[LDA+U] CoAuF6, neutral missing F atom (site 2 of 3) in a sheet, 32-site supercell (remark: doubtful): electron affinity = 7.61 eV